Calculated properties

## HfPt6Si6 (P6/mmm), at 2.5 GPa
DFT-PBEsol results
(V − V0)/V0: -1.234 %

## Ta2O5 (I4/mmm), at 10 GPa
DFT-PBEsol results
(V − V0)/V0: -6.123 %

## HfZr3Se8 (P-4m2), at 2 GPa
DFT (LDA) results
(V − V0)/V0: -2.062 %

## rhombohedral ordered Mg0.5Zn0.5Se (No. 160), at 6 GPa
DFT-PBEsol results
(V − V0)/V0: -8.549 %

## 2H-AlCuO2, at 8 GPa
DFT-PBEsol results
(V − V0)/V0: -4.146 %

## paraelectric NbLiO3 (No. 167), at 4.5 GPa
DFT-PBEsol results
(V − V0)/V0: -2.735 %

## tetragonal In5Cu2 (No. 139), at 6 GPa
DFT-PBE results
(V − V0)/V0: -9.625 %

## Na2ScBiSb (P4/nmm), at 0.5 GPa
DFT-PBEsol results
(V − V0)/V0: -2.041 %